Computed values

Within GGA-PBE, Tm2Ni3B6 (Cmmm) is found to have a volume of 10.3 Å³ per atom.

cubic strontium chloride was studied in r2SCAN+D3(BJ), where its static permittivity equals 7.1. In the lab, it shows a static permittivity of 9.19 (298 K).

Within BLYP, Th2CeO6 (Immm) (+1.6% [001] uniaxial strain) is found to have a computed smallest direct gap of 1.818 eV.

Within GGA-PBE, pre-perovskite PTO (I4/m) ((001)-plane biaxial strain: +1.5%) is found to have a strain normal to the (001) plane of -0.752 %.